In2PN (No. 115) / DFT-PBEsol / calculated bandgap energy: 0.00 eV